transition-state theory on optB88-vdW//r²SCAN+rVV10 gives the reaction N-[C3H7Cl2Si]* + MoO2Cl2 → N-MoOCl2(O[C3H7Cl2Si])* at a full inhibitor layer of trichloro(propyl)silane (bound by Si(nPr)Cl3 + H* → SiC3H7Cl2* + HCl; 2.6 per nm²), less one molecule per cell, on amorphous Si3N4 with surface densities of 4.3 NH2 and 4.3 NH per nm² (1.16 nm² cell, gas at 10 Pa) (remark: not checked against measurements; an unconfirmed saddle; its edge-sharing tetrahedra may be unusually reactive; one patch of a glass that a learned potential made; the slab has a lower form; with estimated vibrations) a log10 of the rate constant of the reaction from the adsorbed state in s⁻¹ (400 °C) of -3.4. transition-state theory on rev-vdW-DF2//r²SCAN+rVV10 gives the reaction O-[C3H9Si]* + Ru(EtCp)2 → O-Ru(EtCp)* + [C3H9Si]EtCp (Ru(EtCp)2 = bis(ethylcyclopentadienyl)ruthenium) at a full inhibitor layer of (diethylamino)trimethylsilane (bound by SiMe3(NEt2) + H* → SiC3H9* + C4H11N; 2.8 per nm²), less one molecule per cell, on amorphous SiO2 with 4.1 OH per nm² (1.45 nm² cell, gas at 10 Pa) (remark: not checked against measurements; a higher saddle may lie on the way; from a constrained structure, not a true saddle; one patch of a glass that a learned potential made; the slab has a lower form; with estimated vibrations) a log10 of the rate constant of the reaction from the adsorbed state in s⁻¹ (250 °C) of -27.4.